HSE06 gives an N vacancy near the interface of Si3N4 on Si(001) (4.3 Å into the amorphous Si3N4 from interface 2, at a site bonded to 3 Si) (remark: one site in one model; shallow levels aren't counted) a stable charge state at the Si VBM of 1 e and a q at EF = E_CBM of Si of 0.00 e.
HSE06 gives N on Si's site near the interface of SiO2 on Si(001) (2.8 Å into the Si from interface 1) (remark: one site in one model; shallow levels aren't counted; includes a wider rearrangement of the stack) a stable charge state at the Si VBM of 1 e and a q at EF = E_CBM of Si of -1 e.
HISS gives interstitial H near the interfaces of HfO₂ on an interfacial SiO₂ layer on Si(001) (1.0 Å into the Si from interface 1, the upper (001) face of Si against SiO2, bonded to 2 Si at charge +1, bonded to 1 Si at charge -1) (remark: one site in one model; shallow levels aren't counted; probably a metastable form; its depth differs with its charge) a stable charge state at the Si VBM of 1 e and a q at EF = E_CBM of Si of -1 e.
r²SCAN gives interstitial H near the interface of Al2O3 on Si(001) (7.9 Å into the Si from interface 2, the lower (001) face of Si against Al2O3, bonded to 2 Si at charge +1, bonded to 1 Si at charge -1) (remark: one site in one model; shallow levels aren't counted) a stable charge state at the Si VBM of 1 e and a q at EF = E_CBM of Si of -1 e.
HSE06 gives interstitial H near the interfaces of Hf₀.₅Zr₀.₅O₂ on an interfacial SiO₂ layer on Si(001) (2.0 Å into the amorphous Hf0.5Zr0.5O2 from interface 3, the second interface of SiO2 with Hf0.5Zr0.5O2, bonded to 1 O at charge +1, bonded to 1 Hf + 1 Zr at charge -1) (remark: one site in one model; shallow levels aren't counted; its depth differs with its charge) a stable charge state at the Si VBM of 1 e and a q at EF = E_CBM of Si of -1 e.
HISS predicts that a Si vacancy defect near the (001) Si/HfO₂ interface (4.6 Å into the Si from interface 1, the upper (001) face of Si against HfO2, at a site bonded to 4 Si) (remark: one site in one model; shallow levels aren't counted; the defect moves or rebonds away from this site) has a stable charge state at the Si VBM of 0.00 e and a q at EF = E_CBM of Si of -1 e.
r²SCAN predicts that a Si vacancy defect near the (001) Si/Si₄O₅N₂ interface (5.0 Å into the Si from interface 2, at a site bonded to 4 Si) (remark: one site in one model; shallow levels aren't counted; the defect moves or rebonds away from this site; a nearby site is lower; a lower state of another sort isn't counted) has a stable charge state at the Si VBM of 0.00 e and a q at EF = E_CBM of Si of -1 e.